Simulation summary

Ba5(AsO4)3Cl (space group P6_3/m) by DFT-r2SCAN → energy separation ΔE to the next valence band 0.00 eV
ZrO(SeO4) (space group C2/c) by DFT-r2SCAN → energy separation ΔE to the next valence band 0.40 eV
C17H13ClO2 (space group P2_1) by r2SCAN+rVV10 → energy separation ΔE to the next valence band 0.00 eV
NaLi2YCl6 (space group R3) by DFT-r2SCAN → energy separation ΔE to the next valence band 0.00 eV